GaN (gallium nitride), F_N–B_Ga complex, charge 0, C3v symmetry, local vibrational mode: the highest of 5; DFT (r2SCAN); share of the mode's kinetic energy (on the defect's B): 0.79; share of the mode's kinetic energy (on the defect's F): 0.09; share of the mode's kinetic energy (on an N 1.61 Å from the defect's B, the higher in share of 2 such): 0.03; share of the mode's kinetic energy (on an N 1.61 Å from the defect's B, the lower in share of 2 such): 0.03; share of the mode's kinetic energy (on an N 1.62 Å from the defect's B): 0.03; angle of the motion from the c axis (for the defect's B): 1 degrees
beta-gallium(III) oxide, Hᵢ–Si_Ga complex, charge 0, at a 4-fold site of Ga, C1 symmetry, local vibrational mode: the 5th highest of 5, mainly a stretch of O-Si; DFT (r2SCAN) (remark: may lie within the host's longitudinal optical band); share of the mode's kinetic energy (on an O 1.70 Å from the defect's Si, the higher in share of 2 such): 0.31; share of the mode's kinetic energy (on the defect's Si): 0.17; share of the mode's kinetic energy (on an O 1.70 Å from the defect's Si, the lower in share of 2 such): 0.07; share of the mode's kinetic energy (on an O 1.73 Å from the defect's Si): 0.02
4H-silicon carbide, Oᵢ–O_C complex, 4H polytype, charge 0, C1 but nearly Cs symmetry, local vibrational mode: the highest of 3, an asymmetric Si-O-Si stretch; DFT (r2SCAN); share of the mode's kinetic energy (on the other of the defect's two O): 0.76; share of the mode's kinetic energy (on a Si 1.61 Å from the defect's O): 0.09; share of the mode's kinetic energy (on a Si 1.62 Å from the defect's O): 0.08; angle of the motion from the c axis (for the other of the defect's two O): 90 degrees
α-quartz SiO2 (P3221), C on Si's site next to a vacancy of Si, charge 0, C1 symmetry, local vibrational mode: the 2nd highest of 5, in a phonon gap; DFT (r2SCAN) (remark: may depend on the cell's size and k-points); share of the mode's kinetic energy (on an O 1.38 Å from the defect's C): 0.03; angle of the motion from the c axis (for the defect's C): 67 degrees
Si (silicon), Sb_Si–B_Si complex, charge 0, C3v symmetry, local vibrational mode: the 2nd highest of 2; DFT (r2SCAN) (remark: less sure, as it changed much in a smaller cell); share of the mode's kinetic energy (on the defect's B): 0.72; share of the mode's kinetic energy (on a Si 2.08 Å from the defect's B, the highest in share of 3 such): 0.06; share of the mode's kinetic energy (on a Si 2.08 Å from the defect's B, the 2nd highest in share of 3 such): 0.06; share of the mode's kinetic energy (on a Si 2.08 Å from the defect's B, the 3rd highest in share of 3 such): 0.06; angle of the motion from a ⟨111⟩ direction (for the defect's B): 0 degrees
ordered Hf₀.₅Zr₀.₅O₂ (Pc, monoclinic), Oᵢ–Hᵢ complex, polar orthorhombic phase, Hf and Zr in alternate (001) planes, charge +1, at a 3-fold site of O, C1 symmetry, local vibrational mode: the highest of 4, mainly a stretch of O-H; DFT (r2SCAN); share of the mode's kinetic energy (on the defect's H): 0.94; share of the mode's kinetic energy (on an O 0.97 Å from the defect's H): 0.06
2H-molybdenum disulphide (P6₃/mmc, hexagonal), W_Mo–O_S complex, 2H polytype, at the measured lattice, charge 0, Cs symmetry, local vibrational mode: the 3rd highest of 3; DFT (r2SCAN) (remark: may lie within the host's longitudinal optical band); share of the mode's kinetic energy (on the defect's O): 0.87; share of the mode's kinetic energy (on a Mo 2.08 Å from the defect's O, the higher in share of 2 such): 0.05; share of the mode's kinetic energy (on a Mo 2.08 Å from the defect's O, the lower in share of 2 such): 0.04; angle of the motion from the c axis (for the defect's O): 89 degrees
ZnO (zinc oxide), Hᵢ–Li_Zn complex, charge 0, C3v symmetry, local vibrational mode: the 5th highest of 5, 2-fold degenerate, in a phonon gap; DFT (r2SCAN); share of the mode's kinetic energy (on an O 1.88 Å from the defect's Li): 0.14; share of the mode's kinetic energy (on an O 1.87 Å from the defect's Li, the higher in share of 2 such): 0.13; share of the mode's kinetic energy (on an O 1.87 Å from the defect's Li, the lower in share of 2 such): 0.12; share of the mode's kinetic energy (on the defect's Li): 0.08; share of the mode's kinetic energy (on a Zn 2.61 Å from the defect's Li, the higher in share of 2 such): 0.07; share of the mode's kinetic energy (on a Zn 2.60 Å from the defect's Li): 0.06
anatase titanium dioxide (I4₁/amd, tetragonal), Hᵢ–V_Ti complex, charge -3, C1 symmetry, local vibrational mode: the highest of 2, mainly a stretch of O-H; DFT (r2SCAN); share of the mode's kinetic energy (on the defect's H): 0.94; share of the mode's kinetic energy (on an O 0.99 Å from the defect's H): 0.06; angle of the motion from the c axis (for the defect's H): 62 degrees
C (carbon) (Fd3̄m, cubic), Hᵢ–Cᵢ complex, charge -1, Cs symmetry, local vibrational mode: the highest of 7 found about its light atoms, mainly a stretch of C-H; DFT (r2SCAN); share of the mode's kinetic energy (on the defect's H): 0.94; share of the mode's kinetic energy (on the defect's C): 0.06; angle of the motion from a ⟨110⟩ direction (for the defect's H): 3 degrees
α-aluminum oxide, C_O–C_Al complex, charge -1, C1 symmetry, local vibrational mode: the 3rd highest of 3; DFT (r2SCAN) (remark: may lie within the host's longitudinal optical band); share of the mode's kinetic energy (on one of the defect's two C): 0.17; share of the mode's kinetic energy (on a nearby O): 0.15; share of the mode's kinetic energy (on the other of the defect's two C): 0.14; share of the mode's kinetic energy (on an O 1.43 Å from the defect's C): 0.12; share of the mode's kinetic energy (on an O 1.45 Å from the defect's C): 0.11
c-indium(III) oxide, C_O–Al_In complex, charge +2, C1 symmetry, local vibrational mode: the 5th highest of 7, mainly a stretch of O-Al; DFT (r2SCAN) (remark: the structure may be metastable in r2SCAN); share of the mode's kinetic energy (on an O 1.77 Å from the defect's Al): 0.71; share of the mode's kinetic energy (on the defect's Al): 0.20; angle of the motion from a ⟨110⟩ direction (for the defect's Al): 5 degrees
zinc-blende SiGe (F-43m), interstitial B, an ordered alloy, charge -1, Cs symmetry, local vibrational mode: the 3rd highest of 5 found about its light atoms; DFT (r2SCAN) (remark: the defect has a further local mode, which wasn't calculated; may depend on the cell's size and k-points); share of the mode's kinetic energy (on the defect's B): 0.81; share of the mode's kinetic energy (on a Si 2.06 Å from the defect's B): 0.11; share of the mode's kinetic energy (on a Ge 2.07 Å from the defect's B): 0.03; angle of the motion from a ⟨111⟩ direction (for the defect's B): 16 degrees
baddeleyite (zirconium dioxide), Si_Zr–C_O complex, charge +4, at a 3-fold site of O, C1 symmetry, local vibrational mode: the highest of 3, mainly a stretch of O-C; DFT (r2SCAN); share of the mode's kinetic energy (on the defect's C): 0.63; share of the mode's kinetic energy (on an O 1.26 Å from the defect's C): 0.36
2H-tungsten diselenide (P6₃/mmc, hexagonal), V_W–O_Se complex, 2H polytype, at the measured lattice, charge 0, Cs symmetry, local vibrational mode: the highest of 4; DFT (r2SCAN) (remark: the ground state's spin is unsure); share of the mode's kinetic energy (on the defect's O): 0.93; share of the mode's kinetic energy (on a W 1.95 Å from the defect's O): 0.03; share of the mode's kinetic energy (on a W 1.96 Å from the defect's O): 0.03; angle of the motion from the c axis (for the defect's O): 34 degrees
monoclinic hafnia, Sn_Hf–C_O complex, charge +2, at a 3-fold site of O, C1 symmetry, local vibrational mode: the 3rd highest of 3; DFT (r2SCAN); share of the mode's kinetic energy (on the defect's C): 0.61; share of the mode's kinetic energy (on an O 1.44 Å from the defect's C): 0.20; share of the mode's kinetic energy (on an O 1.39 Å from the defect's C): 0.07; share of the mode's kinetic energy (on an O 1.45 Å from the defect's C): 0.04